Calculated properties

At the r²SCAN+rVV10 level, a substitutional cobalt impurity at the gallium site in ordered Ga$_{0.5}$Al$_{0.5}$Sb [P$\bar{4}$m2] (ordered alloy) shows a Bader charge on Co for defect charge state q = 0 of 0.24 e and a Bader charge on Co for defect charge state q = -1 of 0.29 e.
According to r²SCAN+rVV10, Co on Mo's site in 2H-MoSe2 [P63/mmc] has a Bader charge on Co for defect charge state q = +1 of 0.47 e, a Bader charge on Co for defect charge state q = 0 of 0.48 e, a Bader charge on Co for defect charge state q = -1 of 0.64 e and a Bader charge on Co for defect charge state q = -2 of 0.74 e.